compound	space group	functional	remark	result
As1 F1 O1	Cc	r²SCAN+rVV10 and r²SCAN	-	strongest infrared line 636 cm-1; strongest infrared line's intensity 725 km/mol; total infrared intensity 1518 km/mol; highest polar longitudinal frequency 842 cm-1
Ge1 Nb3 O6	P63/mcm	r2SCAN meta-GGA	has imaginary modes; may be too low, without LO-TO splitting	highest phonon frequency 665 cm-1